Simulation summary

diffusion of the pair of substitutional B and a vacancy on Si sites along the (011) twin boundary in MnP-type NiSi; GGA-PBEsol (remark: not checked against measurements); migration barrier (along [100]) 1.23 eV; migration barrier (along [01-1]) 0.95 eV; migration barrier in the easiest direction minus the bulk's 0.03 eV; migration barrier in the easiest direction minus the bulk's, plus the segregation energy -0.46 eV
a single Mg adatom at a B step (with a triangular microfacet) of Ag(111); GGA-PBEsol; energy at the step's foot relative to the terrace -0.557 eV
amorphous InGaZnO4, In atom (with a share of the trapped electrons; neighbours O at 2.10, 2.28 and 2.30 Å; nearest metal Zn at 2.63 Å; 2.08 Å from the defect) at an O vacancy holding one H (charge -1; as H on metal; the missing O was bonded to 2 In and 2 Zn; nearest metals Zn at 1.8 Å, Zn at 2.0 Å, In at 2.1 Å, In at 2.6 Å and Zn at 3.8 Å); r2SCAN ΔSCF (remark: not checked against measurements; a learned potential made the glass; it may ionize in a larger cell; metals trap two of the electrons, and in HSE06 such forms are almost never as stable as charge +1; without the cell's charged background, about 0.2 eV higher per unit of positive charge); core-level In 3d binding-energy shift (relative to its element's mean in the defect-free film) -0.68 eV
yttrium aluminum nitride (YAl3N4) (space group Cm, no. 8), Bi-for-Y substitution, chemically ordered alloy; DD-RSH-CAM; zero phonon line (hole capture at charge +1) 2.25 eV; relaxation energy (hole capture at charge +1) 0.74 eV; mean phonon energy (hole capture at charge +1) 71 meV; lower bound on the Huang Rhys factor (hole capture at charge +1) 10.4; classical barrier to nonradiative capture (hole capture at charge +1) 0.77 eV; emission peak if radiative (hole capture at charge +1) 1.51 eV
yttrium monosilicide (space group Cmcm, no. 63), pair made of a C interstitial and an Y monovacancy, in a hole beside the vacant site; r2SCAN + defect scattering theory (remark: not checked against measurements; probably only metastable against splitting into two defects); residual resistivity in the dilute limit (averaged over directions) 96.5 μΩ cm per at.%; residual resistivity in the dilute limit (along a) 175 μΩ cm per at.%; residual resistivity in the dilute limit (along b) 93.2 μΩ cm per at.%; residual resistivity in the dilute limit (along c) 21.9 μΩ cm per at.%
molybdenum disilicide (space group I4/mmm, no. 139), Cr solute, chemical potentials bounded by the elemental phases or spontaneous vacancy formation, competing compounds not considered; RPBE on r2SCAN geometries (remark: not checked against measurements; may not be converged with the cell's size; this route is in doubt); equilibrium activation energy of diffusion as an interstitial, from its most stable site (Mo-rich) 5.97 eV; equilibrium activation energy of diffusion as an interstitial, from its most stable site (Si-rich) 7.35 eV
Ru(0001) with 1 ML of H in fcc sites, surface Ru atom (bonded to 4 H and 9 Ru; 0.1 Å above the adsorbate-free surface's top heavy atom) beside intact adsorbed SO2, adsorbate coverage of 0.99 per nm²; RPBE ΔSCF on r2SCAN+rVV10 geometries (remark: a bond of the surface opens); core-level Ru 3d5/2 binding energy (from the Fermi level, calibrated to one measured line) 279.97 eV; core-level Ru 3d5/2 binding-energy shift (relative to the substrate's own line) -0.03 eV
substitutional N on the O site in amorphous Ga-Zn-O (Ga:Zn = 1:2); HISS (remark: a learned potential made the glass; not checked against measurements, and a related check on crystals missed; a single hole may be bound too weakly); standard deviation over sites of the transition level (+1/0) 0.42 eV; standard deviation over sites of the transition level (0/-1) 0.40 eV; standard deviation over sites of the transition level above valence band (+1/0) 0.43 eV; standard deviation over sites of the transition level above valence band (0/-1) 0.43 eV